SiO2 on Si(001) under 1.5% biaxial tension, Si dangling bond (backed by two Si and one O) (charge 0; spin moment 1 μB; 0.8 Å into the Si from the interface; nearest its centre are Si at 0.0 Å, O at 1.6 Å and Si at 2.3 Å) in a stack by PBEsol on HSE06 geometries (remark: atoms' shifts narrowly missed their lab check; one small model of the interface) -> defect-induced initial-state Si 2p core-level shift for one atom 0.0 Å from the defect center 0.29 eV, defect-induced initial-state O 1s core-level shift for one atom 1.6 Å from the defect center 0.18 eV, defect-induced chemical shift of the silicon 2p binding energy (initial state, one atom, lower-valued of 2 environments at 2.3 Å from the defect centre) 0.00 eV, initial-state Si 2p BE shift due to the defect for the atom with the higher of 2 distinct values 2.3 Å from its center 0.13 eV, defect-induced initial-state O 1s core-level shift for one atom 3.1 Å from the defect center 0.06 eV, defect-induced initial-state Si 2p core-level shift for one atom 3.2 Å from the defect center 0.05 eV